Simulation summary

* beta-Si3N4 [P63/m], (0001) surface, 7.3 Å slab: HSE06@PBE ionization potential 6.68 eV
* Mg2SSe [P4/mmm], (110) surface, 5.3 Å slab: LDA ionization potential 5.80 eV
* BiMgK [P4/nmm], (100) surface, 9.7 Å slab: PBE ionization potential 3.40 eV
* Zn2CdS2Se [Imm2], (100) surface, 6.0 Å slab: HSE06@PBE ionization potential 6.52 eV
* ferroelectric orthorhombic HfO2, (100) surface, 7.8 Å slab: PBEsol ionization potential 7.26 eV
* AlGaP2 [P-4m2], (100) surface, 5.8 Å slab: PBEsol ionization potential 5.60 eV
* chalcopyrite AgAlSe2 [I-42d], (110) surface, 4.2 Å film: PBEsol ionization potential 6.15 eV
* CaCdS2O8 [Amm2], (010) surface, 10.4 Å film: vdW-DF2 ionization potential 7.80 eV